DFT results

Q: What does LAK give for α-cristobalite SiO2 (remark: doubtful: it includes the strain energy of another functional's geometry)?
A: The energy relative to the Cc structure is -1.36 meV/atom.